Simulation summary

Formula & Symmetry & Method & K0 [GPa] \\
\hline
InCdSb & #160 & PET-OMAD-S (machine-learned potential) & 43 \\
RhCoInAl & #216 & MACE-MPA-0 (machine-learned potential) & 157 \\
Ga₂Al₂As₃Sb & #156 & PET-OMat-S (machine-learned potential) & 56 \\
WNbRu₄Co₂ & #25 & SevenNet-0 (machine-learned potential) & 241 \\